Computed values

fluorinated monoclinic HfO2(001), with 7.6 bridging F per nm², C atom (in C3H9Si; bonded to 3 H and Si; C-Si 1.86 Å; one of 2 alike) of reacted SiMe3Cl (split into C3H9Si (on O) and Cl (on Hf)), coverage 0.95 per nm²; r2SCAN+rVV10 (remark: one of several forms of this termination; the surface is metastable, as it has a lower form; other products may be lower); d(C–H) 1.09 angstrom; vertical distance above the highest heavy atom of the adsorbate-free surface 2.5 angstrom
amorphous InGaZnO4 of low density (4.75 g/cm³), In atom (bonded to 6 O; 3.81 Å from the defect) at an O vacancy holding one H (charge +1; as H on metal; the missing O was bonded to 2 Ga and 1 Zn; nearest metals Ga at 1.7 Å, Ga at 1.9 Å, Zn at 2.3 Å, Ga at 3.6 Å and In at 3.8 Å); r²SCAN (remark: not checked against measurements; a learned potential made the glass; without the cell's charged background, about 0.2 eV higher per unit of positive charge; with the core hole its sign may differ); In 1s XPS binding energy shift (initial-state approximation) referenced to the mean of all In sites in the defect-free film 0.12 eV; change in the atom's initial-state In 1s binding energy on introducing the defect 0.02 eV
aqueous conversion of [Ti(C5H8NO2)(OH)3(H2O)] (distorted octahedral, singlet, ligand bound by 1 amine N and 1 carboxyl O) to [Ti(C5H9NO2)(OH)4] (trigonal bipyramidal, singlet, ligand bound by 1 carboxyl O, protonated at amine N), balanced by liquid water; ligand, in any protonation state: L-prolinate; r2SCAN-D4/SMD//B3LYP-D4 with no outer waters (remark: not checked against measurements); standard ΔG at 25 °C 14.2 kJ mol⁻¹
Si adatom on a C54 TiSi2(111) slab terminated by Si atoms, ideal cut, with a the shortest axis and c the longest; RPBE (remark: the same calculation in r2SCAN missed its lab check on pure metals' adatoms; another, rearranged cut of this plane is lower; the path runs obliquely to this direction); migration barrier along [-110] 0.63 eV; activation energy for diffusion along [-110] (formation + migration), stoichiometric crystal at 300 °C 0.88 eV; barrier height for diffusion in the [-110] direction (lowest metastable state on the path taken as zero) 0.43 eV; hopping barrier across [-110] 0.63 eV; ΔE_f + ΔE_m for diffusive transport perpendicular to [-110], stoichiometric crystal at 300 °C 0.88 eV; migration barrier across [-110] relative to the lowest metastable state on the path 0.43 eV
gas-phase reaction MoOF4 + cyclo[NHSiH2NHSiH2] → MoO(NHSiH2NHSiH2F)F3, second reactant: a molecular model of a silazane ring of two Si; surface modeled: silicon nitride; ωB97X-D3(BJ) (remark: the new group bends back onto the metal, which a surface may not allow); Hirshfeld charge at the Mo center of the product 1.00 e; Hirshfeld charge of the reaction-site Si atom in the product 0.45 e
OsO⁺ + Cl + 2e⁻ channel in electron ionization of gaseous OsOCl; r2SCAN-D4//ωB97X-D3(BJ) (remark: not checked against measurements; a ground state's spin is unsure); thermochemical onset at 0 K 13.54 eV
subsurface interstitial B under the Ru/Si-terminated CsCl-type RuSi(110) surface, most stable subsurface site at depths of 2.15 to 4.3 Å, 1.4 B per nm²; rev-vdW-DF2 (remark: this method missed its lab check on pure metals); formation energy of absorbed B from gas-phase BH3 with 3/2 H2(g) as by-product (negative means exothermic) 0.60 eV; relative energy vs. surface B 0.70 eV
amorphous SiO2 with 4.1 OH/nm², band of the bend of OH bonded to Si (one mode per cell) at the reacting site after the step O-H* + SiMe3Cl → O-SiMe2Cl* + CH4, slab model with a cell area of 1.5 nm²; rev-vdW-DF2 (remark: not checked against measurements; one small patch, and a learned potential made the glass; the product may have lower forms); infrared intensity per cell for polarization perpendicular to the surface 10 km/mol
gaseous RhI2, name: rhodium diiodide; CCSD(T)//ωB97X-D3(BJ) (remark: not checked against measurements; probably a little low, as the bonds to iodine come out too short); vertical photodetachment energy of the anion 3.58 eV
gas-phase reaction Zr(NMe2)3(NEtMe) → Zr(NMe2)3 + NEtMe; ωB97M-V//PBE0-D3(BJ) (remark: not checked against measurements); BDE at 298 K 370.8 kJ mol⁻¹; Gibbs free energy of reaction at 298 K and 1 bar 315 kJ mol⁻¹; Gibbs free energy of reaction at 500 K and 1 bar 275 kJ mol⁻¹; Gibbs free energy of reaction at 700 K and 1 bar 236 kJ mol⁻¹
diamond cubic silicon, substitutional gold impurity, spin-polarized, total moment 1 μB at charge state 0 and 0 μB at charge state -1; HSE06 (remark: the spin is unsure; such values missed their lab check); emission FWHM at 0 K for electron capture in charge state 0 0.11 eV
gas-phase DEA reaction MoI2 + e⁻ → MoI⁻ + I; r2SCAN-D4//ωB97X-D3(BJ) (remark: not checked against measurements); thermochemical onset at 0 K 1.17 eV
surface reaction MoH* + H* → Mo* + H2* on the Si-terminated Mo5Si3(110) surface; r2SCAN+rVV10//rev-vdW-DF2 (remark: this method puts whole depositions too far uphill); surface reaction energy ΔE, each adsorbate in its own cell 1.23 eV
substitutional Si_Hf defect at the (110) 180° domain wall of Pca2_1 Hf0.5Zr0.5O2, with the tetragonal pattern reversed and the polar layers in register, cations ordered in planes that alternate along c, charge 0, defect at (0, 0, 0) of the non-polar parent's cell, one defect per 74 Å² of wall, wall moving with oxygen crossing the cation plane; r2SCAN+rVV10 (remark: not checked against measurements; depends on the cell's width); overall activation energy for the domain wall to cross the defect, easier direction 0.813 eV; overall energy barrier for the domain wall to pass the defect, harder direction 1.010 eV; pristine-wall migration barrier for the same area of wall 0.245 eV
molybdenum disilicide (MoSi2) (#139), (112) facet, C11b, 15.7 Å slab model, p(1×1), relaxed, layer spacing d = 0.67 Å at the cleavage plane, both terminations Si, uppermost Si; r²SCAN; outward relaxation relative to the bulk-terminated position 0.05 angstrom; lateral displacement relative to the bulk-terminated position 0.37 angstrom; Bader charge -0.14 e; d_min(Si-Si) 2.347 angstrom
Al(CH3)BrCl* → AlBrCl* + CH3* on Al-terminated Al3Ta(110); optB88-vdW//rev-vdW-DF2 (remark: this method puts whole depositions too far uphill); surface reaction energy ΔE, each adsorbate in its own cell 0.61 eV
transition state (TS) of Si(CH3)3(OCH3)(g) + cyclo[OSiH2OSiH2OSiH2OSiH2](g) → Si(CH3)3(OSiH2OSiH2OSiH2OSiH2OCH3)(g), singlet path; second reactant: a molecular model of a siloxane ring of four Si; surface modeled: silica; ωB97X-D3(BJ); Si-O distance (longer forming bond) 1.88 Å; Si-O Mayer bond order (longer forming bond) 0.60
HfZrO4 (Pc), Ag on Hf's site, an ordered alloy, in its lowest form at each charge; HSE06 (remark: the supercell may bias an open shell's anisotropy; not checked against measurements); (-1/-2) charge transition level above the VBM at -1.5% hydrostatic volume change 1.897 eV; (-1/-2) charge transition level above the VBM at +1.5% hydrostatic volume change 1.695 eV; (-1/-2) charge transition level above the VBM at -2% biaxial strain in the (001) plane 2.012 eV; (-1/-2) charge transition level above the VBM at +2% biaxial strain in the (001) plane 1.586 eV; defect level E(-1/-2) − E_v, uniaxially stressed along [100] to -1% strain 1.793 eV; defect level E(-1/-2) − E_v, uniaxially stressed along [100] to +1% strain 1.788 eV
amorphous In-Ga-Zn oxide (In:Ga:Zn = 1:1:2), Zn atom (neighbours O at 1.88, 1.88 and 2.01 Å; nearest metal Zn at 2.91 Å; 1.94 Å from the defect) at an O vacancy (charge +2; the missing O was bonded to 1 Ga and 2 Zn; nearest metals Zn at 1.9 Å, Zn at 2.1 Å, Ga at 2.6 Å, Ga at 3.1 Å and Zn at 3.2 Å); LAK ΔSCF on r2SCAN geometries (remark: not checked against measurements; a learned potential made the glass; without the cell's charged background, about 0.2 eV higher per unit of positive charge); Zn 2p core-level shift (CLS) from the mean Zn binding energy in the pristine film 0.60 eV
hydroxylated wurtzite ZnO(0001) with a bridging OH density of 5.6 × 10¹⁴ cm⁻², Cl atom (in ClMoO2; bonded to Mo, and to Zn of the surface) of the adsorbed product of the step O-H* + MoO2Cl2 → O-MoO2Cl* + HCl, 0.92 nm⁻² coverage; r2SCAN+rVV10 (remark: the slab has an unscreened polarization field; the product may have lower forms); d(Cl–Mo) 2.62 angstrom; adsorbate–surface Cl–Zn bond length 2.44 angstrom; vertical distance above the highest heavy atom of the adsorbate-free surface 1.2 angstrom
gas-phase ion-pair formation e⁻ + AlMe3(SMe2) → AlMe3⁻ + Me2S⁺ + e⁻; PBE0-D3(BJ)//ωB97X-D3(BJ) (remark: not checked against measurements); thermochemical onset at 0 K 9.21 eV
Ni(NH3)5(H2O)²⁺ (aq), oct., spin mult. 3; ωB97M-V/SMD//B3LYP-D4 with no outer waters; q_IAO(Ni) 1.32 e; average net charge per ammonia ligand from IAO population analysis 0.12 e; OH2 ligand group charge from intrinsic atomic orbital analysis 0.07 e; highest IAO charge on any H atom 0.425 e; spin population at the Ni center 1.72
perovskite SrTiO3 with 1 La for Sr and 1 Al for Ti in 4 formula units, lowest arrangement found, (001) film clamped to the lattice of SrVO3, space group P2; LDA (remark: not checked against measurements; for one orientation of the dopants); strain energy referenced to the fully relaxed, stress-free cell 9.4 meV per formula unit; ⟨σ_∥⟩ (tension positive) -3.2 GPa; ε_biaxial (positive in tension) -1.29 %
aqueous equilibrium [Hf(OH)2(H2O)6]²⁺ + NO3⁻ + H⁺ ⇌ [Hf(NO3)(OH)(H2O)5]²⁺ + 2 H2O, ligand, in any protonation state: nitrate; PBE0-D3(BJ)/SMD//B3LYP-D4 with 12 explicit outer waters (remark: not checked against measurements, and ωB97M-V/SMD's mean absolute error on binding constants is 1.8 log units); log K at 25 °C 3.8
freestanding HfO2 membrane with (101) faces and 6 cation layers, derived from the tetragonal P42/nmc polymorph, indexed on a 3.6 × 3.6 × 5.2 Å cell, bare, doped with 1 La for Hf and 1 F for O per 45 Å² cell, dopants in the outermost cation layer; r2SCAN+rVV10 (remark: this method missed its lab check; the doped film is only metastable; the doped film is only metastable with the dopants in the middle); segregation energy E_seg relative to the centre of the film (negative if favourable) -2.307 eV per La
gaseous GeMe3(Me-amd), name: (N,N'-dimethylacetamidinato)trimethylgermane; PBE0-D3(BJ)//ωB97X-D3(BJ) (remark: not checked against measurements); VIE 7.37 eV; ionization energy (adiabatic) 7.05 eV
clean GaAs(001)-β2(2×4), reaction Al(CH3)3(g) → Al(CH3)2* + CH3* (dissociative adsorption; Al(CH3)2 goes to the As atom and CH3 to the Ga atom) at a threefold atom at the trench's edge and the dimer atom that it bears (bare Ga and bare As), 2.55 nm² simulation cell; r2SCAN+rVV10; Al-As internuclear distance across the new bond in the optimized product structure 2.43 angstrom; C-Ga internuclear distance across the new bond in the optimized product structure 1.98 angstrom
bare TiN(100), C atom (bonded to 3 C) of intact adsorbed Pt(MeCp)Me3, coverage 0.86 per nm²; r2SCAN ΔSCF on r2SCAN+rVV10 geometries (remark: its lab check passed, but had no case like this; partly dissociated, with a bond stretched by over 18%); BE(C 1s) relative to the Fermi edge with single-line experimental calibration 284.82 eV
bare Cu(111) surface, reaction [C4H9O3P]H* + RuCp2 → [C4H9O3P]Ru(C5H5)* + CpH (RuCp2 = bis(cyclopentadienyl)ruthenium) at a full inhibitor layer of butylphosphonic acid (bound by BuPO3H2 → PC4H10O3* + ½ H2; 5.4 per nm²), less one molecule per cell,, supercell area 1.48 nm², p_gas = 10 Pa; transition-state theory on optB88-vdW//r2SCAN+rVV10 (remark: not checked against measurements; a higher saddle may lie on the way; from a constrained structure, not a true saddle; the product can fall back, so it assumes a further step that takes 1 s; the reference layer relaxed to a lower form; with estimated vibrations); log₁₀ of the net reaction rate per surface site (s⁻¹) at 150 °C, side reactions ignored -32.8; log₁₀ of the net reaction rate per surface site (s⁻¹) at 250 °C, side reactions ignored -27.1; log₁₀ of the net reaction rate per surface site (s⁻¹) at 350 °C, side reactions ignored -22.2
B4-type AlN with 8.33% of its cation sites occupied by Y, columnar dopant ordering along the c axis, no external stress, supercell composition Al44Y4N48; r2SCAN+rVV10; volumetric mass density 3.522 g/cm^3; effective polar phonon frequency perpendicular to c 634 cm-1; effective polar phonon frequency parallel to c 576 cm-1
bixbyite In2O3 (Ia-3), K on In's site, on the 8a site with 6 O neighbours at a mean 2.18 Å; r2SCAN with HSE06 band edges + a polaron self-interaction correction; ZPL position for electron capture by a center of charge -1 1.14 eV; relaxation energy for electron capture in charge state -1 0.87 eV; ⟨ħω⟩ (e⁻ capture, initial q = -1) 47 meV; lower limit of the Huang-Rhys parameter for electron capture at q = -1 18.4; classical electron capture barrier for charge state -1 0.02 eV
removal of one fluorine atom from an isolated GeHF2 molecule to leave GeHF; B2GP-PLYP-D3(BJ)//ωB97X-D3(BJ) (remark: not checked against measurements); bond cleavage energy at 0 K 3.85 eV